DFT results

| formula | case | functional | remark | initial-state In 1s binding-energy shift (relative to its element's mean in the defect-free film) [eV] | initial-state In 1s binding-energy shift (relative to the same atom without the defect) [eV] |
|---|---|---|---|---|---|
| amorphous InGaZnO4 (a-InGaZnO4) | In atom (with a share of the trapped electrons; neighbours O at 2.14, 2.19, 2.25, 2.32 and 2.40 Å; nearest metal Zn at 2.73 Å; 2.82 Å from the defect) at interstitial H (charge -1; as a hydroxyl; nearest metals Zn at 2.4 Å, Zn at 2.6 Å, In at 2.8 Å, In at 2.8 Å and In at 2.9 Å) | r2SCAN | not checked against measurements; a learned potential made the glass; it may ionize in a larger cell; metals trap two of the electrons, and in HSE06 such forms are almost never as stable as charge +1; without the cell's charged background, about 0.2 eV higher per unit of positive charge; with the core hole its sign may differ | 0.03 | 0.19 |
| amorphous In-Ga-Zn oxide (In:Ga:Zn = 4:1:1) | In atom (bonded to 6 O; to 5 O without the defect; 2.72 Å from the defect) at interstitial H (charge +1; as a hydroxyl; nearest metals Zn at 2.3 Å, In at 2.6 Å, Ga at 2.7 Å, In at 2.7 Å and In at 2.9 Å) | r2SCAN | not checked against measurements; a learned potential made the glass; includes a lasting rearrangement of the glass; without the cell's charged background, about 0.2 eV higher per unit of positive charge; with the core hole its sign may differ | -0.18 | 0.11 |
| amorphous In-Zn oxide (In:Zn = 1:1) | In atom (bonded to 5 O and 1 H; to 6 O without the defect; 1.86 Å from the defect) at an O vacancy holding two H (charge 0; as two H on metals; the missing O was bonded to 3 In and 1 Zn; nearest metals Zn at 1.9 Å, In at 2.1 Å, In at 2.2 Å, In at 2.7 Å and Zn at 3.2 Å) | r2SCAN | not checked against measurements; a learned potential made the glass; with the core hole its sign may differ | -0.24 | 0.20 |
| amorphous multicomponent oxide with In, Ga and Zn cations in a mole ratio of 2:1:1 | In atom (bonded to 6 O; to 5 O without the defect; 2.62 Å from the defect) at interstitial H (charge -1; as a hydroxyl; nearest metals In at 2.4 Å, In at 2.6 Å, Zn at 2.6 Å, In at 2.6 Å and In at 3.3 Å) | r2SCAN | not checked against measurements; a learned potential made the glass; it may ionize in a larger cell; metals trap two of the electrons, and in HSE06 such forms are almost never as stable as charge +1; without the cell's charged background, about 0.2 eV higher per unit of positive charge; with the core hole its sign may differ | -0.08 | 0.03 |
| amorphous In-Ga-Zn oxide (In:Ga:Zn = 10:1:1) | In atom (bonded to 5 O; 2.87 Å from the defect) at an O vacancy holding two H (charge 0; as two H on metals; the missing O was bonded to 3 In and 1 Zn; nearest metals In at 2.1 Å, In at 2.2 Å, Zn at 2.3 Å, In at 3.1 Å and In at 3.2 Å) | r2SCAN | not checked against measurements; a learned potential made the glass; with the core hole its sign may differ | 0.30 | -0.28 |
| amorphous multicomponent oxide with In, Ga and Zn cations in a mole ratio of 4:2:3 | In atom (bonded to 6 O; 2.81 Å from the defect) at interstitial H (charge -1; as a hydroxyl; nearest metals Zn at 2.3 Å, Zn at 2.5 Å, Zn at 2.7 Å, In at 2.7 Å and In at 2.8 Å) | r2SCAN | not checked against measurements; a learned potential made the glass; it may ionize in a larger cell; metals trap two of the electrons, and in HSE06 such forms are almost never as stable as charge +1; without the cell's charged background, about 0.2 eV higher per unit of positive charge; with the core hole its sign may differ | 0.11 | 0.28 |
| amorphous multicomponent oxide with In, Ga and Zn cations in a mole ratio of 3:1:2 | In atom (neighbours O at 2.08, 2.09, 2.12, 2.14, 2.26 and 2.27 Å; nearest metal In at 3.13 Å; 2.58 Å from the defect) at interstitial H (charge +1; as a hydroxyl; nearest metals In at 2.4 Å, In at 2.6 Å, In at 2.8 Å, In at 2.9 Å and In at 3.4 Å) | r2SCAN | not checked against measurements; a learned potential made the glass; without the cell's charged background, about 0.2 eV higher per unit of positive charge; with the core hole its sign may differ | -0.43 | -0.23 |
| amorphous In-Ga-Zn oxide (In:Ga:Zn = 2:1:3) | In atom (bonded to 6 O; 3.12 Å from the defect) at interstitial H (charge +1; as a hydroxyl; nearest metals In at 2.3 Å, Zn at 2.5 Å, In at 2.6 Å, Zn at 3.0 Å and In at 3.1 Å) | r2SCAN | not checked against measurements; a learned potential made the glass; without the cell's charged background, about 0.2 eV higher per unit of positive charge; with the core hole its sign may differ | 0.10 | 0.07 |
| amorphous multicomponent oxide with In, Ga and Zn cations in a mole ratio of 3:1:1 | In atom (bonded to 5 O; to 6 O without the defect; 2.44 Å from the defect) at an O vacancy holding one H (charge +1; as H on metal; the missing O was bonded to 3 In and 1 Ga; nearest metals Ga at 2.0 Å, In at 2.3 Å, In at 2.4 Å, In at 2.5 Å and In at 2.9 Å) | r2SCAN | not checked against measurements; a learned potential made the glass; without the cell's charged background, about 0.2 eV higher per unit of positive charge; with the core hole its sign may differ | 0.19 | 0.34 |
| a-InGaO (In:Ga = 3:1) | In atom (bonded to 6 O; 2.88 Å from the defect) at an O vacancy holding two H (charge 0; as two H on metals; the missing O was bonded to 2 In and 2 Ga; nearest metals Ga at 2.1 Å, In at 2.1 Å, Ga at 2.2 Å, In at 2.5 Å and Ga at 3.3 Å) | r2SCAN | not checked against measurements; a learned potential made the glass; with the core hole its sign may differ | -0.17 | 0.18 |
| amorphous In2O3 | In atom (bonded to 5 O; to 6 O without the defect; 3.00 Å from the defect) at interstitial H (charge -1; as a hydroxyl; nearest metals In at 2.6 Å, In at 2.7 Å, In at 3.0 Å, In at 3.1 Å and In at 3.2 Å) | r2SCAN | not checked against measurements; a learned potential made the glass; it may ionize in a larger cell; metals trap two of the electrons, and in HSE06 such forms are almost never as stable as charge +1; includes a lasting rearrangement of the glass; without the cell's charged background, about 0.2 eV higher per unit of positive charge; with the core hole its sign may differ | -0.02 | 0.22 |
| amorphous In-Ga-Zn oxide (In:Ga:Zn = 5:1:6) | In atom (bonded to 5 O; to 4 O without the defect; 3.18 Å from the defect) at an O vacancy (charge +2; the missing O was bonded to 1 In and 3 Zn; nearest metals Zn at 1.8 Å, Zn at 2.4 Å, Zn at 2.5 Å, Zn at 2.9 Å and In at 3.2 Å) | r2SCAN | not checked against measurements; a learned potential made the glass; without the cell's charged background, about 0.2 eV higher per unit of positive charge; with the core hole its sign may differ | 0.36 | 0.27 |